DFT results

ωB97M-V//ωB97X-D3(BJ) run on gas-phase dissociation GeMe3(O2CH)⁻ (in loosely held pieces) → GeMe2(O2CH) + CH3⁻ (remark: not checked against measurements; the ion is at best metastable) finished: energy of dissociation at 0 K = 2.84 eV
r²SCAN+rVV10//rev-vdW-DF2 run on CH3 adsorbed on Si-terminated ZrSi2(021) (axes c < a < b) (remark: the same calculation in rev-vdW-DF2 missed its lab check) finished: energy of adsorption (negative = exothermic) = -2.79 eV, ΔE_form (ref. CH4(g) and H2(g)) = -0.45 eV
DD-PBE0 on r²SCAN geometries run on interstitial Cu solute atom in hydrogen-containing amorphous silicon nitride (SiN:H, 20% H), charge 0, mean over cells' lowest sites (remark: not checked against measurements; the glass is a bond-switching model; the glass settled further in some cells; the guest binds to a flaw of the glass in some cells) finished: solution energy relative to an isolated Cu atom = -0.97 eV
DD-PBE0 run on F_O in amorphous Ga-Zn oxide (Ga:Zn = 1:5), at an O site originally bonded to Zn at 1.93 Å, Zn at 1.95 Å, Zn at 1.95 Å, Zn at 2.02 Å (remark: a learned potential made the glass; not checked against measurements; one site in one model) finished: O vacancy filling energy relative to ½F2 (q = 0 empty, q = +1 filled, E_F at the CBM, negative if exothermic) = -3.40 eV, O vacancy filling energy relative to ½F2 (q = +2 empty, q = +1 filled, E_F at the CBM, negative if exothermic) = -6.37 eV
DD-r²SCAN run on HfSiO4 (I41/amd), vacancy of Si, in its lowest form at each charge (remark: the same atoms are lower as another defect; not checked against measurements) finished: relaxation volume ΔV_rel of the 0 charge state = 4.0 Å³
HSE06 + transition-state theory with r²SCAN prefactors run on low-density a-InGaZnO4 (4.75 g/cm³) with interstitial H, mean over samples (remark: a learned potential made the glass; the activation energy is too high, to judge by measurements) finished: base-10 logarithm of the defect diffusivity in cm²/s at 100 °C in the +1 charge state = -21.8, base-10 logarithm of the defect diffusivity in cm²/s at 200 °C in the +1 charge state = -17.5, base-10 logarithm of the defect diffusivity in cm²/s at 300 °C in the +1 charge state = -14.7, base-10 logarithm of the defect diffusivity in cm²/s at 400 °C in the +1 charge state = -12.8
PBE0-D3(BJ)//ωB97X-D3(BJ) run on gas-phase dissociation [Cu(iPr-amd)]2 → Cu(iPr-amd) + Cu(iPr-amd), iPr-amd: N,N'-diisopropylacetamidinato (remark: not checked against measurements) finished: bond dissociation energy (BDE) at 0 K = 4.29 eV
scalar-relativistic r²SCAN run on neutral Cr atom interacting with a neutral Pt atom in vacuum, lowest electronic state found, the interaction energy over the bare nuclei's repulsion (remark: not checked against measurements; lacks spin-orbit coupling, which matters here) finished: Coulomb screening factor for atoms 1.6 Å apart = 0.000286, Coulomb screening factor for atoms 1.8 Å apart = -3.27e-05, Coulomb screening factor for atoms 2 Å apart = -0.000173
DFT (PBEsol) run on Σ15 (5-12)[11-2] symmetric tilt grain boundary in CsCl-type IrAl (remark: not checked against measurements) finished: excess energy of the grain boundary per unit area = 1.533 J/m^2
DFT (PBEsol) run on P42/nmc-phase ZrO2 with 6.25% Gd and 3.12% Ce cation substitution, compensated by vacancies on 1.56% of the O sites, stress-free, one quasi-random Zr29Gd2CeO63 cell (remark: not checked against measurements; 4f levels left out) finished: computed band gap (counting any defect levels) = 2.28 eV
RPBE//rev-vdW-DF2 run on the reaction EtCpH* → (EtCp)* + H* on Al/Ni-terminated NiAl(110), EtCpH: 1-ethylcyclopentadiene finished: E_TS relative to the gas-phase reactant = 1.04 eV
r²SCAN+rVV10//rev-vdW-DF2 run on reaction Ti(cyclo[CCHCHCHCH])* → Ti* + cyclo[CCHCHCHCH]* on Si-terminated C54-TiSi2(111) precovered with 2.2 Ti(Cp) per nm², 1.82 nm² cell (remark: the same calculation in rev-vdW-DF2 missed its lab check on clean surfaces' barriers; only an estimate, as no saddle converged; the clean surface's cell may differ in width) finished: difference in gas-referenced transition-state energy between the covered and clean surfaces (covered − clean) = 0.29 eV
HSE06-D3(BJ)//r²SCAN+rVV10 run on amorphous WO3 with an OH density of 4.1 nm⁻², as a model of native W oxide, reaction O-H* + Ru(EtCp)2 → O-Ru(EtCp)* + EtCpH (Ru(EtCp)2 = bis(ethylcyclopentadienyl)ruthenium) at a full inhibitor layer of bis(dimethylamino)dimethylsilane (bound by SiMe2(NMe2)2 + 2 H* → SiC4H13N* + C2H7N; 2.0 per nm²), less one molecule per cell,, 1.46 nm² cell (remark: not checked against measurements; from a constrained structure, not a true saddle; one patch of a glass that a learned potential made) finished: ΔE‡ relative to the separated reactants = 0.89 eV, surface reaction barrier starting from the adsorbed state = 2.08 eV, change in transition-state energy due to the inhibitor (inhibited − uninhibited, most favorable site on each) = 1.02 eV
one-shot HSE06 on r²SCAN+rVV10 orbitals and geometries run on a free-standing (011) film of 8 cation layers cut from polar orthorhombic (Pca21) HfO2, polar axis c, with 1 × (O replaced by 2 F) on each face per 37 Å² cell (remark: not checked against measurements) finished: parent-crystal ΔE vs. bulk monoclinic (P21/c) = 71.9 meV per cation
r²SCAN+rVV10 run on wurtzite Al0.75Sc0.25N with Zn on 2.08% of the cation sites and Zr on 2.08% of the cation sites, stress-free, one quasi-random Al34Sc12ZrZnN48 cell (remark: this method missed its lab check) finished: optical dielectric constant normal to the c-axis = 4.91, ion-clamped dielectric constant parallel to c = 5.12
r²SCAN+rVV10 run on clean Ta(110) surface, etch step HF(g) → F (on 3 Ta) + H (on 3 Ta) (HF breaking its H-F bond), 1.23 nm² cell finished: zero-point vibrational energy correction to the adsorption energy before reaction = 0 eV, zero-point energy correction to the reaction energy, from separated reactants to product = -0.02 eV